Task: estimate the r2SCAN with semicore states result for a Ga atom (bonded to 4 O at 1.81 to 1.86 Å) (the higher in coupling of 2 such) in amorphous InGaZnO4 of low density (5.24 g/cm³) (defect-free, quenched sample 8) (remark: such values missed their lab check; a learned potential made the glass).
Answer: quadrupole coupling C_Q of ⁷¹Ga 19.4 MHz